transition-state theory on r2SCAN+rVV10 gives the reaction O-[C3H9Si]* + Hf(NMe2)4 → O-Hf(NMe2)3* + [C3H9Si]NMe2 (Hf(NMe2)4 = tetrakis(dimethylamido)hafnium) at a full inhibitor layer of chlorotrimethylsilane (bound by SiMe3Cl + H* → SiC3H9* + HCl; 2.5 per nm²) on amorphous HfO2 surface with an OH density of 6.7 nm⁻² (10 Pa gas pressure, 1.19 nm² cell) (remark: not checked against measurements; an unconfirmed saddle; one patch of a glass that a learned potential made; other bonds change too; with estimated vibrations) a log₁₀ of the net reaction rate per surface site (s⁻¹) at 150 °C, side reactions ignored of -20.0, a log₁₀ of the net reaction rate per surface site (s⁻¹) at 250 °C, side reactions ignored of -17.7 and a log₁₀ of the net reaction rate per surface site (s⁻¹) at 350 °C, side reactions ignored of -16.1.
transition-state theory on HSE06-D3(BJ)//r2SCAN+rVV10 predicts that the reaction O-H* + Ru(EtCp)(dmpd) → O-Ru(EtCp)* + Hdmpd (Ru(EtCp)(dmpd) = (2,4-dimethylpentadienyl)(ethylcyclopentadienyl)ruthenium) at a full inhibitor layer of acetic acid (bound by AcOH + OH* → C2H3O2* + H2O; 0.7 per nm²) on methylated amorphous SiO2 with 2.8 Si-CH3/nm² and 1.4 OH/nm² (model of SiOCH) (10 Pa gas pressure, 1.45 nm² cell) (remark: not checked against measurements; one patch of a glass that a learned potential made; the slab may have a lower form; the top may be a constrained point on the way into the layer; with estimated vibrations) has a log₁₀ of the net reaction rate per surface site (s⁻¹) at 150 °C, side reactions ignored of -14.5, a log₁₀ of the net reaction rate per surface site (s⁻¹) at 250 °C, side reactions ignored of -11.1 and a log₁₀ of the net reaction rate per surface site (s⁻¹) at 350 °C, side reactions ignored of -9.4.
scalar-relativistic MP2 predicts that an isolated pair of neutral Cr and Zn atoms (lowest electronic state found, spin-unrestricted) (remark: unlike r2SCAN's) has a N↑ − N↓ at 1.3 Å separation of 6.
r2SCAN predicts that a manganese interstitial defect (Mn_i) in AlN (remark: a lower state may be missing) has a number of unpaired electrons (q = +4) of 3, a number of unpaired electrons (q = +3) of 2, a number of unpaired electrons (q = +1) of 0.0, a number of unpaired electrons (q = -1) of 2, a m_loc(Mn), q = +4, PAW-sphere projection of 2.67 μB and a m_loc(Mn), q = +3, PAW-sphere projection of 1.79 μB.
ωB97M-V//ωB97X-D3(BJ) predicts that the gas-phase dissociation 2-C4F8⁻ → CF3CFCCF3 + F⁻ (parent molecule: (E)-octafluoro-2-butene) (remark: not checked against measurements; the ion is twisted about the double bond) has a D(0 K) of 2.66 eV.
a collision-limit estimate on PBE0-D3(BJ) gives the gas-phase reaction ZnCl2(SMe2) → ZnCl2 + Me2S (remark: not checked against measurements) a log10(k∞,max/s⁻¹) at 200 °C of 8.1, a log10(k∞,max/s⁻¹) at 300 °C of 9.6 and a log10(k∞,max/s⁻¹) at 400 °C of 10.6.
r2SCAN gives Mo substituting for Ni at the Σ5 (310)[001] symmetric tilt grain boundary in CsCl-type NiAl (most stable site, one solute atom per 0.78 nm²) a nearest Al neighbor distance of the Mo solute of 2.62 Å, a nearest Ni neighbor distance of the Mo solute of 2.83 Å, a Hirshfeld magnetic moment of the Mo solute of 0.00 μB and a Voronoi volume of the Mo solute of 14.4 Å3.
HSE06 on r2SCAN geometries gives an O atom (bonded to 1 Ga and 2 Zn at 1.82 to 1.97 Å) in low-density a-InGaZnO4 (ρ = 5.24 g/cm³) (defect-free quenched configuration #7) (remark: such values missed their lab check; a learned potential made the glass) a ¹⁷O NMR quadrupolar coupling parameter C_Q of 5.06 MHz.
r2SCAN-D4//ωB97X-D3(BJ) gives gaseous CoCp(CO)(NH3) (name: ammine(carbonyl)(cyclopentadienyl)cobalt) (remark: not checked against measurements) a vertical detachment energy of the anion (weakly bound fragments) of 1.73 eV.
HSE06 predicts that S on N's site in beta-Si3N4 in P63/m (charge -2, spin 1/2, on the N site with 3 Si at a mean 1.74 Å, about C1 symmetry, nucleus: Si with 4 N at 1.71 to 1.75 Å, 3.04 Å from the atom with the most spin) (remark: this charge is never the stable one; the isotropic part lacks core polarization) has an A_iso(²⁹Si) of -62.7 MHz and a ²⁹Si anisotropic HFCC A_aniso (A∥ = A_iso + 2A_aniso) of -3.26 MHz.
r2SCAN+rVV10 predicts that Y-doped wurtzite Ga0.75Sc0.25N with Y on 4.17% of cation sites (fully relaxed, single Ga34Sc12Y2N48 SQS) (remark: not checked against measurements) has a lattice parameter a of 3.296 Å and a c-axis lattice parameter of 5.201 Å.
ωB97M-V//ωB97X-D3(BJ) gives the gas-phase dissociation Ti(NH2)3(NMe2)⁻ → Ti(NH2)2(NMe2)⁻ + NH2 (remark: not checked against measurements; a ground state's spin is unsure; spin-contaminated) a D(0 K) of 4.02 eV.
r2SCAN+rVV10 gives Cu_2 cluster on the bare buckled-dimer Si(100) surface in its p(2×2) cell (unreacted adsorbed state) (remark: this method missed its lab check; may include a change of the surface itself; an atom lies within the surface) an energy of the heaped or upright form less the flat-lying form of 0.30 eV.
PBEsol predicts that the C11b MoSi2(110) / about 5 Å of melt-quenched TiN / C11b MoSi2(110) junction (the lowest in energy of 3 small samples, listed from the bottom up, close-packed rows parallel) (remark: the same calculation in r2SCAN missed its lab check; a learned potential made the glass; the film has reacted with the leads) has a rigid work of separation at the weakest rigid cut of 3.29 J/m2, a relaxed work of separation at the weakest unrelaxed cut of 2.41 J/m2, a rigid work of separation (between the lower MoSi2 and the TiN) of 3.63 J/m² and a rigid work of separation (between the TiN and the upper MoSi2) of 3.57 J/m².
r2SCAN+rVV10 predicts that Pd_6 cluster on monolayer WSe2 (unreacted adsorbed state) (remark: this method missed its lab check) has an energy of the heaped or upright form less the flat-lying form of -0.31 eV.
scalar-relativistic CCSD(T) gives an isolated pair of neutral N and Mo atoms (lowest electronic state found, relative to the separate atoms) (remark: not checked against measurements) an E_int at R = 1.3 Å of 0.109 eV, an E_int at R = 1.4 Å of -3.048 eV and an E_int at R = 1.5 Å of -4.620 eV.
harmonic transition-state theory on rev-vdW-DF2 gives the reaction Co(CO)* → Co* + CO* on Co/Si-terminated CoSi(100) precovered with 13.7 Si per nm² (1.17 nm² cell) (remark: this method missed its lab check on clean surfaces' barriers; the barrier may be too high, as the path starts above the reactants' lowest state; the saddle has no imaginary mode on a rigid slab) a log10 of the forward rate coefficient in s⁻¹ at 200 °C of -3.5, a log10 of the forward rate coefficient in s⁻¹ at 300 °C of -0.8 and a log10 of the forward rate coefficient in s⁻¹ at 400 °C of 1.2.
RPBE predicts that Rh_6/(2×2)-O/Ru(0001) (θ_O = 0.25 ML, O at hcp sites) (lowest-energy geometry found, no chemical reaction with the support) (remark: the same calculation in r2SCAN+rVV10 missed its lab check; a larger cell may hold a lower, longer shape; rests on an intact structure that is metastable against reacting with the surface) has an energy per atom to break the cluster up completely into isolated adatoms on the surface of 0.60 eV, a ΔE for detaching one adatom to infinite separation on the surface of 1.01 eV, an excess energy per atom relative to the bulk metal of 0.90 eV, an average binding energy per atom of the supported cluster, free-atom reference (positive = bound) of 4.08 eV, a reaction energy for dissociation into adsorbed fragments of 4 and 2 atoms of 1.20 eV and a reaction energy for dissociation into adsorbed fragments of 3 and 3 atoms of 1.02 eV.
PBE0-D3(BJ) predicts that the gas-phase reaction SnMe3(CH2SiMe3) → SnMe3 + CH2SiMe3 has an enthalpy of bond dissociation at 298 K of 287.5 kJ/mol and a ΔrS(298 K, 1 bar) of 198 J/(mol K).
LAK + Boltzmann transport with a constant mean free path gives PdSb2 in Pa-3 (r2SCAN structure) (remark: the same calculation in r2SCAN missed its lab check) an apparent carrier concentration from the magnitude of the mean Hall coefficient at 295 K of 0.744 ×10²² cm⁻³ and a μ_Hall/ℓ (T = 295 K, MFP ℓ in nm) of 2.65 cm²/Vs.
a collision-limit estimate on ωB97M-V//PBE0-D3(BJ) gives the gas-phase reaction BH2(SiMe3) → BH2 + SiMe3 (remark: not checked against measurements) a log10(k∞,max/s⁻¹) at 200 °C of -23.2, a log10(k∞,max/s⁻¹) at 300 °C of -16.0 and a log10(k∞,max/s⁻¹) at 400 °C of -11.1.
DD-PBE0 gives the nitrogen-on-oxygen substitutional defect in amorphous indium-gallium-zinc oxide (In:Ga:Zn molar ratio of 2:3:1) (Fermi level at Ec, reference states 1/2 N2 and 1/2 O2, first shell of the O site before defect formation: Ga 1.86 Å, Zn 2.05 Å, In 2.10 Å, In 2.30 Å) (remark: a learned potential made the glass; not checked against measurements, and a related check on crystals missed; a single hole may be bound too weakly; one site in one model) an energy required to form the defect in charge state 0 of 5.08 eV.
rev-vdW-DF2 predicts that adsorbed BC on Si-terminated NbSi2(10-12) has a net Bader charge of the adsorbate of -2.05 e, a work function change upon adsorption at one adsorbate per 1.53 nm² of -0.03 eV and a highest harmonic vibrational frequency of the adsorbate of 1262 cm^-1.
r2SCAN+rVV10 gives monoclinic (P21/c) HfO2 with Ba on 3.12% of the cation sites and compensating vacancies on 1.56% of the O sites (clamped to the polar phase's (001) plane at +3% biaxial strain, in its own lowest orientation, one quasi-random Hf31BaO63 cell) a cell volume normalized per cation site of 35.08 Å3 and a mean biaxial stress (tension positive) of 3.2 GPa.